Calculated properties

Calculations on a surface Rh atom (bonded to 9 Rh, and to C and Ni of the adsorbate; 0.2 Å above the adsorbate-free surface's top heavy atom; one of 2 alike) beside the adsorbed product of the step Ni(CO)4 → Ni(CO)3* + CO* on bare Rh(111) (coverage 1.01 per nm²) with PBEsol ΔSCF on r2SCAN+rVV10 geometries (remark: its lab check passed, but had no case like this; the product may have lower forms) yield a Rh 3d5/2 BE (vs. E_F, one-point calibration to experiment) of 307.39 eV and a rhodium 3d5/2 core-electron binding energy shift (ΔCEBE) from the same level in the substrate of 0.17 eV.